Simulation summary

## β-phase Si3N4(10-10) with 4.5 nm⁻² NH2 and 4.5 nm⁻² NH, with 3.0 nm⁻² NH2 exchanged for F, 1.32 nm² surface cell
RPBE//r²SCAN+rVV10 results
change in vacuum level on surface modification, aligned to the potential in the slab interior: 0.93 eV

## one-OH-one-H-per-dimer Ge(100)-(2×1) with all OH on the same side of the row, after 3.1 nm⁻² of the OH is displaced by F, 1.28 nm² surface cell
r²SCAN+rVV10 results
remark: this method missed its lab check on level shifts
change in vacuum level on surface modification, aligned to the potential in the slab interior: 1.02 eV

## 4H-SiC(0001)–H (one H per topmost Si) after Cl substitution at 12.2 sites per nm², 0.98 nm² surface cell
r²SCAN+rVV10 results
remark: a rebuilt layer, which a real surface needn't reach; on the hexagonally stacked one of this polytype's two terraces; this method missed its lab check on level shifts
change in vacuum level on surface modification, aligned to the potential in the slab interior: 0.68 eV

## GaN(10-10):OH,H (one OH per top Ga, one H per top N) with 2.0 OH nm⁻² → Br, 0.99 nm² surface cell
rev-vdW-DF2//r²SCAN+rVV10 results
change in vacuum level on surface modification, aligned to the potential in the slab interior: 0.45 eV

## HCl-covered GaAs(110) (6.7 HCl/nm², initially bare), 1.35 nm² surface cell
rev-vdW-DF2//r²SCAN+rVV10 results
remark: a rebuilt layer, which a real surface needn't reach; r2SCAN+rVV10 missed its lab check on level shifts
change in vacuum level on surface modification, aligned to the potential in the slab interior: -0.34 eV

## initially bare bixbyite Y2O3(111), after replacing 6.2 O per nm² by 2 Br each, 1.94 nm² cell
r²SCAN+rVV10 results
remark: a rebuilt layer, which a real surface needn't reach
change in vacuum level on surface modification, aligned to the potential in the slab interior: 2.44 eV

## reconstructed hydroxylated tetragonal SrTiO3(001) with SrO termination, μ2-OH bridging two Sr plus lattice OH, after adsorption of 0.8 HCl/nm², 1.21 nm² surface cell
r²SCAN+rVV10 results
remark: a rebuilt layer, which a real surface needn't reach
change in vacuum level on surface modification, aligned to the potential in the slab interior: 0.53 eV

## AlN(0001) after 4.0 HCl per nm² adsorb on a surface having three Al–NH2 and one Al–NH3 per four top-layer Al atoms, 1.00 nm² surface cell
r²SCAN+rVV10 results
remark: the polar slab has an unscreened field
change in vacuum level on surface modification, aligned to the potential in the slab interior: 0.94 eV

## initially bare α-Al2O3(0001), after replacing 5.1 O per nm² by S, 1.37 nm² surface cell
RPBE//r²SCAN+rVV10 results
remark: a rebuilt layer, which a real surface needn't reach
change in vacuum level on surface modification, aligned to the potential in the slab interior: 2.21 eV

## α-quartz SiO2(10-10) with 7.6 vicinal silanols per nm², after replacing 7.6 OH per nm² by F, 1.31 nm² surface cell
RPBE//r²SCAN+rVV10 results
change in vacuum level on surface modification, aligned to the potential in the slab interior: 0.86 eV

## S-covered Si(100) at 6.8 S atoms/nm², starting from the clean p(2×2) buckled-dimer surface, 1.18 nm² surface cell
rev-vdW-DF2//r²SCAN+rVV10 results
remark: a rebuilt layer, which a real surface needn't reach; r2SCAN+rVV10 missed its lab check on level shifts
change in vacuum level on surface modification, aligned to the potential in the slab interior: 0.61 eV

## rearranged fluorinated h-La2O3(0001) (with F) with 1.7 nm⁻² of O each swapped for 2 F, 1.20 nm² surface cell
r²SCAN+rVV10 results
change in vacuum level on surface modification, aligned to the potential in the slab interior: 0.32 eV

## HCl-covered Cu2O(111) (2.4 HCl/nm², initially bare), 1.24 nm² surface cell
RPBE//r²SCAN+rVV10 results
remark: a rebuilt layer, which a real surface needn't reach
change in vacuum level on surface modification, aligned to the potential in the slab interior: -0.18 eV

## OH-covered m-ZrO2(001) with 7.5 nm⁻² bridge-bonded OH, after one-for-one Br-for-OH exchange of 5.6 OH nm⁻², 1.07 nm² surface cell
HSE06//r²SCAN+rVV10 results
change in vacuum level on surface modification, aligned to the potential in the slab interior: 1.52 eV

## restructured clean β-Ga2O3(010) after O-to-F exchange of 7.3 O nm⁻² at 2 F per O removed, 1.37 nm² surface cell
r²SCAN+rVV10 results
remark: a rebuilt layer, which a real surface needn't reach
change in vacuum level on surface modification, aligned to the potential in the slab interior: 0.72 eV

## InP(110) surface carrying 8.2 adsorbed bromine atoms per nm², with no adsorbates beforehand, 1.47 nm² surface cell
r²SCAN+rVV10 results
remark: a rebuilt layer, which a real surface needn't reach; this method missed its lab check on level shifts
change in vacuum level on surface modification, aligned to the potential in the slab interior: 1.62 eV

## HBr/SnO2(110) (rutile, 0.8 molecules nm⁻² adsorbed on the clean surface), 1.29 nm² surface cell
HSE06//r²SCAN+rVV10 results
remark: sensitive to the slab's thickness
change in vacuum level on surface modification, aligned to the potential in the slab interior: -0.06 eV